Computed values

When the (001) surface of MgO (space group Fm-3m) (10.5 Å film) is calculated with PBE, the calculated VBM–CBM gap is 3.8 eV. Experimentally, bulk MgO (rock-salt, Fm-3m) has a band gap of 7.8 eV (approximate).
We ran PBEsol on the (010) face of CsInSe3 (space group P21/c, monoclinic) (11.8 Å thick film) and found that its calculated VBM–CBM gap is 1.6 eV.
We ran LDA on the (100) face of Ag2CuSn (space group Pmn21, orthorhombic) (9.2 Å thick film) and found that its workfunction is 4.9 eV.
When the (100) face of ordered PtGe0.5Si0.5 (space group Pmn21, orthorhombic) (9.1 Å thick film) is calculated with PBE, the workfunction is 4.8 eV.
We ran PBE on the (110) face of B2 VMn (4.0 Å thick film) (remark: doubtful) and found that its electronic density of states near the Fermi level (within about 0.2 eV) is 1.267 states/eV per atom.
We ran r²SCAN on a neutral N monovacancy (VN) (site 1 of 2) in orthorhombic MgSiN2 (space group Pna21, orthorhombic) (simulation box of 32 atoms) and found that its calculated largest spacing between adjacent energy levels near the Fermi level is 1.777 eV and its calculated highest occupied to lowest unoccupied eigenvalue gap is 0.993 eV. In experiments on undoped MgSiN2 (Pna21), the band gap is 5.6 eV (X-ray emission and absorption).
We ran SevenNet-0 (machine-learned potential) on Co2NiCu (space group Pmm2, orthorhombic) and found that its bulk modulus is 186 GPa.
When the (110) face of Zr3Si (space group P42/n, tetragonal) (7.7 Å thick film) is calculated with LDA, the workfunction is 3.7 eV.
We ran PET-OMat-S (machine-learned potential) on Fe5Co4Ni (space group P4/mmm, tetragonal) and found that its lowest zone-center optical phonon frequency (negative if imaginary) is 86.31 cm⁻¹.
When a (110) film of V (about 11 Å thick, with Mn for the outermost V) is calculated with PBEsol, the electronic density of states near the Fermi level (within about 0.2 eV) is 0.941 states/eV per atom.
When the (100) surface of LiP5 (space group Pna21) (10.5 Å film) is calculated with PBEsol (remark: doubtful: it includes the strain energy of another functional's geometry), the surface energy per unit area is 0.7 J m-2.
We ran PBE on Mg2AlNbO6 (space group R3) and found that its formation enthalpy is -2.8 eV atom⁻¹.